Within r²SCAN, Ba3CeRu2O9 (P63/mmc) is found to have a me* (DOS) of 8.0 mₑ, a conduction-band effective DOS at 300 K of 5.7e+20 cm^-3, an energy difference from the first conduction band to the next with the same spin of 0.00 eV, a mh of 6.3 mₑ, a density of states effective mass of holes of 8.1 mₑ and a hole effective density of states (Nv) at 300 K of 5.8e+20 cm^-3. Within r²SCAN+rVV10, AgAuS (P2₁/m) is found to have an elastic constant C11 of 43.8 GPa, an elastic constant C12 of 27.7 GPa, an elastic constant C13 of 31.0 GPa, an elastic constant C22 of 78.7 GPa, an elastic constant C23 of 42.2 GPa and an elastic constant C33 of 83.6 GPa.